## hydroxylated m-HfO₂(1̄11) with terminal and bridging OH coverages of 2.3 and 2.3 nm⁻², Cl atom (bonded to Si; accepting an H bond from O) of intact adsorbed SiMe2Cl2, coverage 0.76 per nm²
r2SCAN ΔSCF on r2SCAN+rVV10 geometries results
remark: not checked against measurements; partly dissociated, with a bond stretched by over 18%; at best metastable, as a reacted form is lower
core-level Cl 2p3/2 binding-energy shift (relative to Cl bonded to Si in gaseous SiMe2Cl2): -1.70 eV
initial-state part of the Cl 2p3/2 shift (relative to Cl bonded to Si in gaseous SiMe2Cl2): -0.50 eV
final-state (screening) part of the Cl 2p3/2 shift (relative to Cl bonded to Si in gaseous SiMe2Cl2): -1.20 eV

## clean Ni(111) surface, Cl atom (in Cl4Mo; bonded to Mo, and to Ni of the surface; one of 2 alike) of the adsorbed product of the step MoCl5 → MoCl4* + Cl*, coverage 1.20 per nm²
RPBE ΔSCF on r2SCAN+rVV10 geometries results
remark: not checked against measurements; the product may have lower forms
Cl 2p3/2 binding energy shift relative to Cl bonded to H in gas-phase HCl (work function of the adsorbate-free surface added): -4.10 eV

## clean W(110) surface, Cl atom (bonded to Si, and to W of the surface; one of 3 alike) of intact adsorbed SiCl4, coverage 0.88 per nm²
r2SCAN ΔSCF on r2SCAN+rVV10 geometries results
remark: not checked against measurements; at best metastable, as a reacted form is lower
Cl 2p3/2 binding energy shift relative to Cl bonded to Si in gas-phase SiCl₄ (work function of the adsorbate-free surface added): -1.04 eV
Cl 2p3/2 BE shift, initial-state part (adsorbate-free surface WF added, reference: Cl bonded to Si in gas-phase SiCl₄): 1.70 eV
electronic relaxation part of the work-function-corrected chlorine 2p3/2 XPS shift vs. Cl attached to Si in SiCl₄ vapour (Φ of the adsorbate-free surface added): -2.74 eV

## clean monoclinic ZrO₂(1̄11) slab, Cl atom (bonded to Si, and to Zr of the surface; one of 3 alike) of intact adsorbed Si2Cl6, coverage 0.75 per nm²
PBEsol ΔSCF on r2SCAN+rVV10 geometries results
remark: not checked against measurements; at best metastable, as a reacted form is lower
EB(Cl 2p3/2) − EB(Cl 2p3/2, Cl bonded to Si in Si₂Cl₆ gas): -1.80 eV

## Ir(111) surface with a 1/4 ML (2×2) oxygen overlayer in fcc hollow sites, Cl atom (in Cl4Nb; bonded to Nb, and to Ir of the surface; Cl-Nb 2.52 Å, Cl-surface Ir 2.42 Å; one of 2 alike) of reacted NbCl5 (split into Cl4Nb (on Ir and O) and Cl (on Ir)), coverage 0.98 per nm²
r2SCAN ΔSCF on r2SCAN+rVV10 geometries results
remark: not checked against measurements; other products may be lower
ΔEB(Cl 2p3/2) + Φ(adsorbate-free surface), relative to the average over 5 Cl bonded to Nb in gaseous NbCl₅: -2.05 eV
initial-state part of the Cl 2p3/2 shift (relative to Cl bonded to Nb in gaseous NbCl5, a mean over 5 such atoms, after adding the adsorbate-free surface's work function): 0.39 eV
final-state (screening) part of the Cl 2p3/2 shift (relative to Cl bonded to Nb in gaseous NbCl5, a mean over 5 such atoms, after adding the adsorbate-free surface's work function): -2.44 eV

## bare TiN(100) surface, Cl atom (in Cl2P; bonded to P, and to Ti of the surface; one of 2 alike) of reacted PCl3 (split into Cl2P (on Ti) and Cl (on Ti)), coverage 0.86 per nm²
PBEsol ΔSCF on r2SCAN+rVV10 geometries results
remark: not checked against measurements; other products may be lower
Cl 2p3/2 binding energy shift relative to Cl bonded to P in gas-phase PCl₃ (work function of the adsorbate-free surface added): -3.97 eV

## hydroxylated bixbyite In₂O₃(111) surface with 3.4 bridging OH groups per nm², Cl atom (in AlCl2; bonded to Al; accepting an H bond from O) of the adsorbed product of the step O-H* + AlCl3 → O-AlCl2* + HCl, coverage 0.56 per nm²
PBEsol ΔSCF on r2SCAN+rVV10 geometries results
remark: not checked against measurements; the product may have lower forms
EB(Cl 2p3/2) − EB(Cl 2p3/2, Cl bonded to Al in AlCl₃ gas): -2.78 eV

## pristine NiSi(010) in the Pnma setting with b as the smallest lattice parameter, Cl atom (bonded to Ge, and to Ni of the surface; one of 2 alike) of intact adsorbed GeCl4, coverage 0.89 per nm²
PBEsol ΔSCF on r2SCAN+rVV10 geometries results
remark: not checked against measurements; the thin slab distorts; the surface is metastable, as it has a lower form; partly dissociated, with a bond stretched by over 18%; at best metastable, as a reacted form is lower
Cl 2p3/2 binding energy shift relative to Cl bonded to Ge in gas-phase GeCl₄ (work function of the adsorbate-free surface added): -3.78 eV

## cubic (zinc-blende) ZnS(110) with a 1:1 H₂S:top-layer Zn ratio, one third of the H₂S split to SH + H, Cl atom (in Cl4Hf; bonded to Hf, and to Zn of the surface) of reacted HfCl4 (turned into Cl4H2HfS (with H2S from the slab, on S and Zn)), coverage 0.82 per nm²
r2SCAN ΔSCF on r2SCAN+rVV10 geometries results
remark: not checked against measurements; the surface is metastable, as it has a lower form; other products may be lower
EB(Cl 2p3/2) − EB(Cl 2p3/2, Cl bonded to Hf in HfCl₄ gas): -2.51 eV
Cl 2p3/2 CLS in the initial-state approximation, relative to Cl bonded to Hf in isolated HfCl₄ molecules: -0.86 eV
final-state relaxation contribution to the Cl 2p3/2 chemical shift from chlorine bonded to hafnium in the free HfCl₄ molecule: -1.65 eV

## α-quartz SiO2(10-10) with 7.6 vicinal silanols per nm², Cl atom (bonded to Al; accepting an H bond from O; one of 2 alike) of intact adsorbed AlCl3, coverage 0.76 per nm²
PBEsol ΔSCF on r2SCAN+rVV10 geometries results
remark: not checked against measurements
EB(Cl 2p3/2) − EB(Cl 2p3/2, Cl bonded to Al in AlCl₃ gas): -1.39 eV

## bare, unpassivated (0001) surface of the α polymorph of Al₂O₃, Cl atom (bonded to Sn, and to Al of the surface) of intact adsorbed SnCl4, coverage 0.73 per nm²
HSE06 ΔSCF on r2SCAN+rVV10 geometries results
remark: not checked against measurements; partly dissociated, with a bond stretched by over 18%; at best metastable, as a reacted form is lower
EB(Cl 2p3/2) − EB(Cl 2p3/2, Cl bonded to Sn in SnCl₄ gas): -1.99 eV

## InGaZnO₄ (amorphous, bare surface), Cl atom (bonded to Ta, and to Ga of the surface) of intact adsorbed TaCl5, coverage 0.86 per nm²
PBEsol ΔSCF on r2SCAN+rVV10 geometries results
remark: not checked against measurements; one small patch, and a learned potential made the glass; partly dissociated, with a bond stretched by over 18%; a bond of the surface opens
ΔBE Cl 2p3/2 vs. gaseous TaCl₅ reference averaged over 5 Cl atoms bonded to Ta: -0.60 eV

## bare (0001) β-Si₃N₄, Cl atom (bonded to Si, and to Si of the surface; Cl-Si 2.48 Å, Cl-surface Si 2.08 Å) of intact adsorbed Si2Cl6, coverage 0.67 per nm²
r2SCAN ΔSCF on r2SCAN+rVV10 geometries results
remark: not checked against measurements; the surface is metastable, as it has a lower form; partly dissociated, with a bond stretched by over 18%; at best metastable, as a reacted form is lower
EB(Cl 2p3/2) − EB(Cl 2p3/2, Cl bonded to Si in Si₂Cl₆ gas): -0.97 eV
Cl 2p3/2 CLS in the initial-state approximation, relative to Cl bonded to Si in isolated Si₂Cl₆ molecules: 0.48 eV
final-state relaxation contribution to the Cl 2p3/2 chemical shift from chlorine bonded to silicon in the free Si₂Cl₆ molecule: -1.45 eV

## H-terminated Si₀.₅Ge₀.₅(100)-(2×1) (one H per dimer atom), Cl atom (in BCl2; bonded to B; one of 2 alike) of the adsorbed product of the step Si-H* + BCl3 → Si-BCl2* + HCl, coverage 0.82 per nm²
PBEsol ΔSCF on r2SCAN+rVV10 geometries results
remark: not checked against measurements; one random arrangement of the alloy; the product may have lower forms
EB(Cl 2p3/2) − EB(Cl 2p3/2, Cl bonded to B in BCl₃ gas): -2.32 eV

## clean (100) surface of silicon with p(2×2) ordering of buckled dimers, Cl atom (bonded to Ta; Cl-Ta 2.25 Å; one of 2 alike) of intact adsorbed TaCl5, coverage 0.85 per nm²
HSE06 ΔSCF on r2SCAN+rVV10 geometries results
remark: not checked against measurements; partly dissociated, with a bond stretched by over 18%; at best metastable, as a reacted form is lower; less sure, as electrons probably drifted into a level that the hole pulls down
ΔBE Cl 2p3/2 vs. gaseous TaCl₅ reference averaged over 5 Cl atoms bonded to Ta: -1.19 eV

## AlN(10-10), with one NH2 on each top Al and one H on each top N, Cl atom (bonded to B; accepting an H bond from N; one of 2 alike) of intact adsorbed BCl3, coverage 1.08 per nm²
r2SCAN ΔSCF on r2SCAN+rVV10 geometries results
remark: not checked against measurements
EB(Cl 2p3/2) − EB(Cl 2p3/2, Cl bonded to B in BCl₃ gas): -3.49 eV
Cl 2p3/2 CLS in the initial-state approximation, relative to Cl bonded to B in isolated BCl₃ molecules: -2.08 eV
final-state relaxation contribution to the Cl 2p3/2 chemical shift from chlorine bonded to boron in the free BCl₃ molecule: -1.41 eV

## clean (100) surface of germanium with p(2×2) ordering of buckled dimers, Cl atom (bonded to Zr; one of 3 alike) of intact adsorbed ZrCl4, coverage 0.78 per nm²
PBEsol ΔSCF on r2SCAN+rVV10 geometries results
remark: not checked against measurements
EB(Cl 2p3/2) − EB(Cl 2p3/2, Cl bonded to Zr in ZrCl₄ gas): -2.79 eV

## fluorinated wurtzite ZnO(10-10), with 11.9 F per nm², Cl atom (bonded to 2 Zn of the surface) of reacted SiMe3Cl (split into C3H9Si (on F) and Cl (on Zn)), coverage 0.75 per nm²
HSE06 ΔSCF on r2SCAN+rVV10 geometries results
remark: not checked against measurements; the surface is metastable, as it has a lower form; other products may be lower
core-level shift (CLS) of Cl 2p3/2 with respect to Cl bound to Si in the free chlorotrimethylsilane molecule: -0.08 eV

## OH-terminated anatase TiO₂(001) (4.7 terminal OH nm⁻²), Cl atom (bonded to Hf) of intact adsorbed HfCl4, coverage 0.78 per nm²
HSE06 ΔSCF on r2SCAN+rVV10 geometries results
remark: not checked against measurements; the real surface's full reconstruction is left out
EB(Cl 2p3/2) − EB(Cl 2p3/2, Cl bonded to Hf in HfCl₄ gas): -1.93 eV

## bare RuAl(110) surface, Cl atom (in Cl3Nb; bonded to Nb; Cl-Nb 2.33 Å) of reacted NbCl5 (split into Cl3Nb (on Al and Ru) and 2 × Cl (on Al and Ru)), coverage 1.00 per nm²
PBEsol ΔSCF on r2SCAN+rVV10 geometries results
remark: not checked against measurements; other products may be lower
ΔEB(Cl 2p3/2) + Φ(adsorbate-free surface), relative to the average over 5 Cl bonded to Nb in gaseous NbCl₅: -2.32 eV

## clean Pd(111) surface, Cl atom (bonded to 3 Pd of the surface) of reacted ClF3 (split into Cl (on Pd) and 3 × F (on Pd)), coverage 0.95 per nm²
PBEsol ΔSCF on r2SCAN+rVV10 geometries results
remark: not checked against measurements; other products may be lower
EB(Cl 2p3/2) + Φ(adsorbate-free surface) − EB(Cl 2p3/2 of Cl bonded to 3 F in gas-phase ClF₃): -9.03 eV